DFT results

Compound  System  Method  Remark  Initial-state oxygen 1s core-electron binding energy minus its mean value in the film without defects [eV]  O 1s binding energy shift without final-state effects, relative to the same atom in the absence of the defect [eV]
low-density a-InGaZnO4 model with ρ = 5.24 g·cm⁻³  O atom (bonded to 1 In and 2 Ga; 3.35 Å from the defect) at an O vacancy holding two H (charge +2; as one H on metal and a hydroxyl; the missing O was bonded to 2 Ga and 2 Zn; nearest metals Ga at 1.8 Å, Ga at 1.9 Å, Zn at 2.6 Å, Zn at 3.4 Å and Zn at 3.6 Å)  r²SCAN  not checked against measurements; a learned potential made the glass; includes a lasting rearrangement of the glass; without the cell's charged background, about 0.2 eV higher per unit of positive charge; with the core hole its sign may differ  0.33  0.05